LiMgBN₂ [I4̄m2] | r2SCANh | calculated band gap: 3.66 eV
Rb2MoCl4 [P4/mmm] | r2SCAN+U+rVV10 | density: 2.99 g/cm³ | energy above competing phases: 70 meV/atom
CsLuO₂ [R3̄m] | HSE06 hybrid DFT | calculated least direct gap: 4.09 eV
KMg₄Sb₃ [P4/mmm] | DFT (PBE) | volume: 31.1 Å³/atom
YIn₂ [P6₃/mmc] | r2SCAN meta-GGA | volume: 25.2 Å³/atom
Mn₃IrPd₂ [P4/mmm] | DFT (PBE) | formation energy: -0.27 eV/atom
PbSc₂Se₄ [R3̄m] | HSE06 hybrid DFT | calculated band gap: 1.52 eV
BaPbTi₂O₆ [R3m] | HSE06 hybrid DFT | calculated band gap: 3.73 eV
AcICl₃ [P2₁/m] | r2SCAN+rVV10 | calculated band gap: 1.43 eV
HgPdO2 [C2/m] | HSE06 hybrid DFT | formation energy: -0.38 eV/atom
V₂F₇ [Pna2₁] | r2SCAN+U+rVV10 | density: 3.19 g/cm³ | energy above competing phases: 20 meV/atom
KNa₂LiBe₂F₈ [P3̄m1] | GW (G₀W₀@r2SCAN) | calculated band gap: 12.65 eV